amorphous InGaZnO4 with 6.9 OH per nm², band of the Si-O stretch of O bonded to Ga and Si (one mode per cell) at the reacting site before the step O-Si(SiCl3)Cl2* + H2O → O-Si(SiCl3)Cl(OH)* + HCl (earlier: Si2Cl6 binds at O-H and loses Cl as HCl; SiCl3 = trichlorosilyl), 1.2 nm² cell | DFT-PBEsol (remark: one small patch, and a learned potential made the glass) | mean bond distance of the stretching bonds: 1.597 angstrom
aq. reaction producing CH<sub>3</sub>COOH + Si(OH)<sub>3</sub>(OSiH<sub>2</sub>SiH<sub>3</sub>) from CH<sub>3</sub>C(O)OOH + Si(OH)<sub>3</sub>(SiH<sub>2</sub>SiH<sub>3</sub>), non-ionized species at 1 mol·L⁻¹ in pure water, solvent not modeled explicitly | r2SCAN-D4/SMD//B3LYP-D4 (remark: checked against only a few measurements) | reaction free energy at 25 °C: -517.2 kJ mol⁻¹
monoclinic HfO2 in P21/c, Se on O's site, charge +1, spin 1/2, on the O site with 3 Hf at a mean 2.08 Å, about C1 symmetry, nucleus: O with 3 Hf at 2.08 to 2.16 Å, 3.02 Å from the atom with the most spin | r2SCAN on HSE06 geometries (remark: this charge is never the stable one) | electric quadrupole interaction constant eQV_zz/h of O-17: 1.64 MHz | Voronoi spin population of the atom: 0.028 electrons
gaseous AsH2(SiH3), name: (silyl)arsine | binary-encounter-Bethe (BEB) theory on G0W0 levels//ωB97X-D3(BJ) (remark: not checked against measurements) | total electron-impact ionization cross section at 10 eV: 0.0384 Å² | total electron-impact ionization cross section at 12 eV: 0.550 Å² | total electron-impact ionization cross section at 15 eV: 2.16 Å² | total electron-impact ionization cross section at 20 eV: 4.78 Å² | total electron-impact ionization cross section at 30 eV: 8.04 Å² | total electron-impact ionization cross section at 50 eV: 9.81 Å²
amorphous phase of In-Ga-Zn-O with 2:1:2 cation stoichiometry, O atom (neighbours Zn at 1.89 Å (which has 3 O), In at 2.05 Å (5 O), In at 2.13 Å (5 O); H at 2.23 Å; 1.83 Å from the defect) at an O vacancy with one H 3.5 Å away (charge -1; as H on metal; the missing O was bonded to 1 In, 1 Ga and 1 Zn; the metals nearest to the vacant site are Zn at 1.7 Å, In at 1.9 Å, In at 2.4 Å, Zn at 3.3 Å and In at 3.4 Å) | HSE06 on r2SCAN geometries (remark: such values missed their lab check; a learned potential made the glass; it may ionize in a larger cell; metals trap two of the electrons, and in HSE06 such forms are almost never as stable as charge +1) | ¹⁷O quadrupolar coupling constant C_Q: 3.44 MHz | asymmetry parameter of the nuclear quadrupole interaction: 0.43
Cu in Fm-3m, solute Mg on the (111) surface, unreconstructed, with the B step (close-packed, with a triangular microfacet), on the vicinal (332) surface with terraces 11.7 Å wide, one Mg per 7.6 Å of step, with Mg as an adatom on the terrace, in an fcc hollow | DFT-PBEsol | height relative to the unrelaxed terrace: 1.99 angstrom | shortest magnesium-copper distance: 2.53 angstrom
(101) surface of α-cristobalite SiO<sub>2</sub> with 4.9 Q³ silanols per nm², reaction Ta-O-H* + SiH(NMe2)3 → Ta-O-SiH(NMe2)2* + HNMe2 (next cycle's ligand exchange; following O-H* + TaCl5 → O-TaCl4* + HCl and then O-TaCl4* + H2O → O-TaCl3(OH)* + HCl and then O-TaCl3(OH)* + H2O → O-TaCl2(OH)2* + HCl and then O-TaCl2(OH)2* + H2O → O-TaCl(OH)3* + HCl and then O-TaCl(OH)3* + H2O → O-Ta(OH)4* + HCl; the grafted Ta is bonded to one O and one OH of the surface), 1.63 nm² supercell | r2SCAN+rVV10 | vacuum-aligned highest occupied eigenvalue of the initial slab: -7.54 eV | position of the initial slab's lowest empty electronic state relative to E<sub>vac</sub>: -1.79 eV | post-reaction HOMO level of the slab relative to E<sub>vac</sub> (any gaseous by-product removed): -5.13 eV | slab ε<sub>LUMO</sub> referenced to the vacuum level (after the step, any evolved gas removed): -1.60 eV
amorphous indium-gallium oxide (1:1 In:Ga), 36 In atoms, defect-free, melt-quenched sample 6 | LAK on r2SCAN geometries (remark: such values missed their lab check, which had only other elements; a learned potential made the glass) | average absolute nuclear quadrupole coupling constant C_Q of ¹¹⁵In across all sites: 216 MHz | mean indium-115 quadrupolar coupling magnitude C_Q for the 19 atoms with 5 oxygen nearest neighbours: 223 MHz | mean indium-115 quadrupolar coupling magnitude C_Q for the 15 atoms with 6 oxygen nearest neighbours: 200 MHz
amorphous gallium-zinc oxide (2:1 Ga:Zn), Ga atom (bonded to 4 O at 1.79 to 1.92 Å) (the higher in coupling of 2 such), defect-free, melt-quenched sample 7 | r2SCAN with semicore states (remark: such values missed their lab check; a learned potential made the glass; the sign means little, as η is near 1) | gallium-71 quadrupolar coupling C_Q: -22.5 MHz
LiF(100), ligand transfer F* + SiHCl3 → Cl* + SiHFCl2, which hands Cl to a top Li atom (originally bonded to 5 F), 1.18 nm² surface cell | HSE06-D3(BJ)//r2SCAN+rVV10 (remark: r2SCAN+rVV10 missed its lab check on barriers; the saddle may be that of another motion) | activation energy from the adsorbed state: 0.76 eV | E<sub>TS</sub> − E<sub>separated</sub> reactants: 0.16 eV | reverse barrier from the adsorbed products: 1.06 eV | overall activation energy with desorption included, taken as the largest climb from any state to a later one: 0.76 eV
amorphous phase of In-Ga-Zn-O with 1:4:1 cation stoichiometry, Zn atom (neighbours O at 2.00, 2.02, 2.04 and 2.17 Å; H at 1.67 Å; nearest metal Ga at 2.89 Å; 1.67 Å from the defect) at interstitial H (charge -1; as H on metal; nearest metals Zn at 1.7 Å, In at 1.8 Å, Ga at 2.8 Å, Ga at 2.9 Å and Ga at 3.4 Å) | DFT-r2SCAN (remark: not checked against measurements; a learned potential made the glass; usually not the lowest form at this charge; without the cell's charged background, about 0.2 eV higher per unit of positive charge; with the core hole its sign may differ) | Zn 1s binding energy shift without final-state effects, relative to the Zn average in the defect-free film: -0.01 eV | Zn 1s binding energy shift in the initial-state approximation, relative to the same atom without the defect: -0.13 eV
gas-phase dissociative electron attachment e⁻ + La(NH2)(OEt)2 → La(NH2)(OEt)⁻ + OEt | r2SCAN-D4//ωB97X-D3(BJ) (remark: not checked against measurements; a structure keeps a stray imaginary mode) | reaction threshold energy from thermochemistry at 0 K: 3.97 eV
Ni<sub>2</sub>Al<sub>3</sub> in P-3m1, La substituting for Al (La<sub>Al</sub>), lowest-energy inequivalent site | optB86b-vdW on r2SCAN geometries (remark: not checked against measurements) | dissolution energy of La with elemental bulk La and Al as reference states: 2.44 eV
interstitial hydrogen near the interface between amorphous HfO<sub>2</sub> and the underlying amorphous SiO<sub>2</sub>, d = 0.1 Å from interface 1 into a-HfO<sub>2</sub>, bonding: 1 O (q = +1), 1 Si (q = -1), E<sub>F</sub> = VBM of a-HfO<sub>2</sub>, reference: molecular H<sub>2</sub> | DFT-HSE06 (remark: one site in one model; not checked against measurements) | formation energy for a defect charge of +1: -2.78 eV
monoclinic ZrO2 in P21/c, Nb on Zr's site next to interstitial F, charge -2, spin 1, about C1 symmetry, nucleus: O with 2 Zr at 2.01 to 2.03 Å and 1 Nb at 2.10 Å, 2.1 Å from the atom with the most spin | DD-PBE0 on HSE06 geometries (remark: the sign means little, as η is near 1) | electric quadrupole interaction constant eQV_zz/h of O-17: 1.73 MHz
Si(100)-(2×1):F with one F per dimer atom, etch step (*Si)2CF2 → the surface without it + CF2(g) (CF2 leaving; once the site has reacted with 1 F2; C in place of the reacting Si atom), 1.18 nm² surface cell | r2SCAN+rVV10 | zero-point contribution to the reaction energy, to separated products: -0.11 eV